First-principles data

compound; symmetry; theory; CIE 1976 lightness; redness (a*); b* value; C* value in CIELAB color space
Nb2La3N6; I4/mmm, No. 139; DFT (r2SCAN); 62; -6; -1; 7
SnIn3Ir2Sr2; Cm, No. 8; DFT (r2SCAN); 74; 4; 3; 5
AlZr5; Cm, No. 8; DFT (r2SCAN); 80; 1; 1; 2
Ir5La2B4; Fmmm, No. 69; DFT (r2SCAN); 76; 1; 4; 4
Al3CuNb12; Pmmm, No. 47; DFT (r2SCAN); 82; 2; 3; 3
SrLa2MgN; P4/mmm; r2SCAN+rVV10; 75; 1; 1; 1
MgZrNi2; P4/mmm; DFT (r2SCAN); 72; 0.00; -1; 1
Ir4NbCa2Ge3; P-4m2, No. 115; DFT (r2SCAN); 74; 5; 2; 5
Hf3Mg; I4/mmm, No. 139; DFT (r2SCAN); 80; -2; 3; 4
Sn4Ir2Y3; C2/m, No. 12; DFT (r2SCAN); 75; 0.00; 2; 2
Co4NbTi5; P4/mmm, No. 123; DFT (r2SCAN); 76; 2; -4; 4
Ni15TaGe4; P4/mmm, No. 123; DFT (r2SCAN); 83; 1; 7; 7
SnP4; P21/c; DFT (r2SCAN); 73; 0.00; 2; 2
Rh6Y2SiB; Fm-3m, No. 225; DFT (r2SCAN); 82; -5; 4; 7
Zn3Ag2Cu; C2/m, No. 12; DFT (r2SCAN); 88; 2; 4; 5
Sb; Cmce; r2SCAN+rVV10; 81; -1; 0.00; 1
Al4Ag6Y; P-6m2, No. 187; DFT (r2SCAN); 82; -1; 5; 5
Zn12Cu5Zr2; R-3m, No. 166; DFT (r2SCAN); 78; 1; 12; 12
Zn4AuPtLa2; Amm2, No. 38; DFT (r2SCAN); 79; -3; 3; 4
Cu5Zn8; I-43m; DFT (r2SCAN); 85; 4; 1; 4
MgCu8Sn3; P3m1; DFT (r2SCAN); 89; 1; 5; 5
La2PdAu3Sn2; P3m1; DFT (r2SCAN); 73; 1; 2; 3
Sr3Fe2ZrO9; P-3m1; r2SCAN+U; 42; 11; -15; 19
Pd3Mg2; C2/m, No. 12; DFT (r2SCAN); 83; 0.00; 5; 5